TaRu2(210) (Pnma)
functional: r2SCAN
surface energy σ: 2.7 J/m^2

PtAu5(001) (C2/m)
functional: r2SCAN
surface energy σ: 1.1 J/m^2

ThAu2In(211) (Fm-3m)
functional: r2SCAN+rVV10
surface energy σ: 1.3 J/m^2

Pd4Te(011) (Fdd2)
functional: r2SCAN
surface energy σ: 1.0 J/m^2